Calculated properties

| Formula | Space group | Case | Theory | Result |
|---|---|---|---|---|
| orthorhombic intermetallic CoRhNi2Cu2 | Pmm2 | superlattice with 2/2 periodicity | LDA | net magnetic moment 0.52 μB per atom |
| orthorhombic TiVGe2Si2 | F222 | superlattice with 1/1 periodicity | SevenNet-l3i5 (machine-learned potential) | shear modulus (Hill average) 71.50 GPa; Young's modulus (Hill average) 182.4 GPa; highest zone-centre vibration of the computed cell 392.6 cm⁻¹ |